r2SCAN+rVV10 gives the (211) surface plane of TaW₇ in Im-3m, No. 229 a surface energy of 4.1 J/m^2. r2SCAN+rVV10 gives the (40-3) surface of Co2PdNb4Te12 in C2/m (no spin) a surface energy of 0.3 J/m^2.